## dehydrated amorphous SiO2 with strained, exposed Si sites and 1.4 free OH/nm², F atom (in ClF; bonded to Cl) of reacted ClF3 (split into ClFO (with O from the slab, with no bond to the surface) and 2 × F (on Si)), θ = 0.69 nm⁻²
HSE06 ΔSCF on r²SCAN+rVV10 geometries results
remark: not checked against measurements; one small patch, and a learned potential made the glass; the surface is metastable, as it has a lower form; other products may be lower; less sure, as electrons probably drifted into a level that the hole pulls down
F 1s CLS w.r.t. site-averaged Cl-bound F in ClF3(g): -0.59 eV

## ordered Hf0.5Zr0.5O2 (space group Pc, #7), nearest-neighbor F(O)–N(O) pair, polar orthorhombic phase, Hf and Zr in alternate (001) planes, charge 0, on the O site with 2 Zr at 2.04 to 2.16 Å and 1 Hf at 2.13 Å and the O site with 2 Hf at 2.12 to 2.24 Å and 2 Zr at 2.15 to 2.26 Å, atom: F with 2 Zr at 2.12 to 2.33 Å, 1 Hf at 2.26 Å, 1 N at 2.53 Å and 3 O at 2.66 to 2.74 Å, part of the defect
PBEsol ΔSCF on r²SCAN geometries results
remark: such values missed their lab check, which had only other elements
F 1s core-level binding energy shift relative to substitutional F on the O site in charge state +1: -0.27 eV

## bare α-Al2O3(0001), F atom (in C5HF6O2; bonded to C; one of 6 alike) of reacted hexafluoroacetylacetone (enol) (split into C5HF6O2 (on Al) and H (on O)), coverage 0.73 per nm²
HSE06 ΔSCF on r²SCAN+rVV10 geometries results
remark: not checked against measurements; other products may be lower
F 1s core-level shift vs. C-bonded F lying 1.34 Å from its non-hydrogen neighbour in gaseous Hhfac: -0.66 eV

## bare amorphous InGaZnO4, F atom (bonded to B, and to Zn of the surface) of intact adsorbed BF3, coverage 0.86 per nm²
r²SCAN ΔSCF on r²SCAN+rVV10 geometries results
remark: not checked against measurements; one small patch, and a learned potential made the glass
F 1s binding energy shift relative to F bonded to B in gas-phase BF3: -3.07 eV
initial-state contribution to the F 1s core-level shift relative to F bonded to B in gas-phase BF3: -0.57 eV
F 1s core-level shift minus its initial-state part, relative to F bonded to B in gas-phase BF3: -2.50 eV